DFT results

According to r²SCAN, ordered W<sub>0.25</sub>Mo<sub>0.75</sub> [Pm-3n] has a small-sphere absorption in water over the 400–700 nm range of 9.9 μm²/μm³ and a small-sphere absorption in water over the 700–1350 nm range of 2.5 μm²/μm³. At the r²SCAN level, Mg<sub>2</sub>Zn<sub>3</sub>Sn [P6<sub>3</sub>/mmc] shows a small-sphere absorption in water over the 400–700 nm range of 7.9 μm²/μm³ and a small-sphere absorption in water over the 700–1350 nm range of 3.1 μm²/μm³. At the r²SCAN level, Hf3Pd2ZnAl3 [P-62m] shows a small-sphere absorption in water over the 400–700 nm range of 14 μm²/μm³ and a small-sphere absorption in water over the 700–1350 nm range of 4.1 μm²/μm³. According to r2SCAN+rVV10, La6BiAs5 [C2/m] has a small-sphere absorption in water over the 400–700 nm range of 10 μm²/μm³ and a small-sphere absorption in water over the 700–1350 nm range of 4.6 μm²/μm³.